The neutral oxygen vacancy (VO) in orthorhombic CrCuO4 (Cmcm) (under oxygen-rich conditions) was studied in r2SCAN+U, where its defect formation enthalpy ΔHf equals 2.36 eV.